Task: estimate the DFT (r2SCAN) result for LaMg4Ir (Pmma).
Answer: unscreened Drude plasma frequency ħω_p 3.42 eV, minimum unscreened plasma energy over polarizations 2.71 eV, position of the lowest plasmon resonance 11.16 eV, plasmonic quality factor −ε1/ε2 at 633 nm 0.66, opaque-surface solar absorptance α_sol 37 % and visible light transmission (VLT) through a 10 nm film 35 %

Task: estimate the DFT (r2SCAN) result for AgMg2Sr (Cmcm).
Answer: unscreened Drude plasma frequency ħω_p 4.56 eV, minimum unscreened plasma energy over polarizations 3.77 eV, position of the lowest plasmon resonance 8.65 eV, plasmonic quality factor −ε1/ε2 at 633 nm 0.38, opaque-surface solar absorptance α_sol 28 % and visible light transmission (VLT) through a 10 nm film 26 %

Q: What does r²SCAN+rVV10 give for IrLaSr2 (Amm2)?
A: The unscreened Drude plasma frequency ħω_p is 2.37 eV, the minimum unscreened plasma energy over polarizations is 1.74 eV, the position of the lowest plasmon resonance is 9.94 eV, the plasmonic quality factor −ε1/ε2 at 633 nm is 0.11, the opaque-surface solar absorptance α_sol is 45 % and the visible light transmission (VLT) through a 10 nm film is 33 %.

Q: What does DFT (r2SCAN) give for CoGaMnTi (Pmmm)?
A: The unscreened Drude plasma frequency ħω_p is 2.01 eV, the minimum unscreened plasma energy over polarizations is 1.74 eV, the position of the lowest plasmon resonance is 17.42 eV, the opaque-surface solar absorptance α_sol is 43 %, the visible light transmission (VLT) through a 10 nm film is 18 % and the hyperbolic bandwidth is 0.00 eV.

Q: What does DFT (r2SCAN) give for CoMn7 (Im-3m)?
A: The unscreened Drude plasma frequency ħω_p is 4.24 eV, the position of the lowest plasmon resonance is 15.31 eV, the opaque-surface solar absorptance α_sol is 48 %, the visible light transmission (VLT) through a 10 nm film is 33 % and the mean ε2 over 800–2500 nm (interband only, no Drude term) is 23.

Task: estimate the DFT (r2SCAN) result for MgPd4In3 (I4/mmm).
Answer: unscreened Drude plasma frequency ħω_p 7.67 eV, minimum unscreened plasma energy over polarizations 7.54 eV, position of the lowest plasmon resonance 11.72 eV, plasmonic quality factor −ε1/ε2 at 633 nm 2.0, opaque-surface solar absorptance α_sol 27 % and visible light transmission (VLT) through a 10 nm film 61 %

Task: estimate the DFT (r2SCAN) result for Au3Ba2Ge4Sn (P-4m2).
Answer: unscreened Drude plasma frequency ħω_p 3.45 eV, minimum unscreened plasma energy over polarizations 1.88 eV, position of the lowest plasmon resonance 12.09 eV, opaque-surface solar absorptance α_sol 40 %, visible light transmission (VLT) through a 10 nm film 25 % and hyperbolic bandwidth 0.00 eV

Q: What does DFT (r2SCAN) give for PPd8Te2 (C2/m)?
A: The unscreened Drude plasma frequency ħω_p is 3.72 eV, the minimum unscreened plasma energy over polarizations is 2.72 eV, the plasmonic quality factor −ε1/ε2 at 633 nm is 0.08, the opaque-surface solar absorptance α_sol is 43 %, the visible light transmission (VLT) through a 10 nm film is 32 % and the hyperbolic bandwidth is 0.00 eV.